HISS predicts that N on O's site in amorphous In-Ga-Zn oxide (In:Ga:Zn = 3:1:1) (at an O site originally bonded to Zn at 1.96 Å, Zn at 2.06 Å, In at 2.08 Å, Zn at 2.14 Å) (remark: a learned potential made the glass; not checked against measurements, and a related check on crystals missed; one site in one model) has a transition level below conduction band (+1/-1) of 0.69 eV and a transition level above valence band (+1/-1) of 2.62 eV.
r2SCAN molecular dynamics gives one impact of a neutral 4 eV Xe atom on pristine Pt(111) (incident at 45° from the normal, on a line that passes 1.71 Å from Pt at the top and 0.47 Å from Pt at the top, slab at 0 K, depths below the host's highest atom, negative above it) (remark: one trajectory, not a mean) a gain in potential energy (at 472.2 fs) of 0.59 eV.
LAK + Landauer transport gives the Σ15 (5-12)[11-2] symmetric tilt grain boundary in bcc Mo (remark: the same calculation in r2SCAN missed its lab check) a specific resistance of 0.959 fΩ m², a mean electron reflection probability of 53.0 % and a Landauer conductance per area of 0.5524 ×10¹⁵ S/m².
ωB97M-V//ωB97X-D3(BJ) gives PH$_{3}$ elimination from gaseous InH$_{2}$(PH$_{3}$)⁺ yielding InH$_{2}$⁺ (remark: not checked against measurements) a dissociation energy at 0 K of 1.14 eV.
HSE06 on r2SCAN+rVV10 geometries gives Sc_Al–Sc_Al pair at the 180° (10$\bar{1}$0) domain wall in wurtzite AlN (the zigzag inversion boundary IDB*, charge 0, defect at (0.333, 0.667, 0) and (-0.667, -0.333, 0) of the non-polar parent's cell, one defect per 93 Å² of wall, wall moving held flat) (remark: not checked against measurements) a highest overall climb for the wall to pass the defect (easier direction) of 3.142 eV, a highest overall climb for the wall to pass the defect (harder direction) of 3.208 eV and a barrier for the same area of wall without the defect of 3.071 eV.
r2SCAN gives N_O in the TaN(001)/m-HfO$_{2}$(001)/TaN(001) stack (8.9 Å from the electrode's outer plane at interface 1, in the monoclinic HfO2, at a site bonded to 3 Hf, 7.5×10¹³ per cm²) (remark: one site in one model) a charge state at the electrode's Fermi level of -1 e, a number of Bader electrons that the electrode gains from the defect of -0.33, a Bader charge of the N atom of -1.68 e and a length of the N atom's shortest bond, to Hf of 1.99 Å.
DD-PBE0 gives the H2O/2OH defect from one additional water molecule in amorphous In-Ga-Zn-O (cation composition 3:2:1) (remark: a learned potential made the glass; not checked against measurements, and a related check on crystals missed) a standard deviation over sites beside voids of the energy as two hydroxyls less that as the whole molecule of 0.38 eV.
r2SCAN+rVV10 gives the reaction Si-O + HF → Si-F + H-O of one molecule with one Si-O bond in non-crystalline Zn$_{2}$SiO$_{4}$ (at one 1.65 Å bond picked as typical, with the attacked Si bonded to 4 O, and the leaving O to 1 Si and 2 Zn at angles of 117° and 134° to the bond) (remark: a learned potential made the glass) a zero-point correction to the energy of the molecule beside the bond before it reacts (relative to the free gas and the empty glass) of 0.05 eV.
PBE0-D3(BJ)/SMD//B3LYP-D4 with 12 explicit outer waters predicts that the aqueous equilibrium [Zn(HO2)(H2O)5]⁺ ⇌ [Zn(HO2)(OH)(H2O)3] + H2O + H⁺ (ligand, in any protonation state: peroxide) (remark: the same calculation in ωB97M-V/SMD missed its lab check; the method's mean absolute error on like measurements is 2.2 log units) has a pKa at 25 °C of 7.1.
ωB97X-D3(BJ) gives the product complex of the gas-phase reaction Al(CH3CH(CH3)O)(CH3)2 + HOSiH2OSiH2OH → Al(OSiH2OSiH2OH)(CH3)2 + CH3CH(CH3)OH (singlet; path: proton relay through the neighboring OH; second reactant: a molecular model of a pair of neighbouring silanols; surface modeled: silica) an entropy at 298 K and 1 bar relative to the separated reactants of -222.6 J/(mol K) and a total Hirshfeld charge on the first reactant's atoms of 0.14 e.
rev-vdW-DF2//r2SCAN+rVV10 gives MgCp2 adsorbed on Si(111), with one H on each top Si atom (coverage 0.87 per nm², intact) (remark: not checked against measurements) an adsorption energy (negative if bound) of -0.37 eV.
r2SCAN+rVV10 gives a surface O atom (bonded to H and Si, and to Al of the adsorbate; donating an H bond to O; 0.1 Å below the adsorbate-free surface's top heavy atom) beside the adsorbed product of the step O-AlMe(OiPr)* + NH3 → O-Al(NH2)(OiPr)* + CH4 (earlier: AlMe2(OiPr) monomer binds at O-H and loses Me as CH4) on OH-terminated α-cristobalite SiO$_{2}$(101) bearing 4.9 single Si–OH groups per square nanometer (coverage 0.61 per nm²) (remark: the product may have lower forms) a bond length O-H of 0.98 Å, a bond length O-Si of 1.69 Å, a bond length O-Al (to the adsorbate) of 1.94 Å and a hydrogen-bond length from H to its acceptor (donated to O) of 2.10 Å.